First-principles data

crystal	system	method	remark	quadrupole coupling C_Q of ⁷¹Ga [MHz]
amorphous In-Ga-Zn-O (In:Ga:Zn = 1:2:1)	Ga atom (bonded to 4 O at 1.82 to 1.86 Å), non-defective cell, melt-quench realization 3	LAK on r²SCAN geometries	such values missed their lab check; a learned potential made the glass; the sign means little, as η is near 1	9.7
InGaZnO4 in a low-density amorphous state at 4.75 g/cm³	Ga atom (bonded to 4 O; 3.36 Å from the defect) at interstitial H (charge -1; as H on metal; nearest metals Zn at 1.6 Å, In at 2.1 Å, Zn at 2.1 Å, Ga at 3.0 Å and In at 3.2 Å)	LAK on r²SCAN geometries	such values missed their lab check; a learned potential made the glass; usually not the lowest form at this charge; the sign means little, as η is near 1	23.9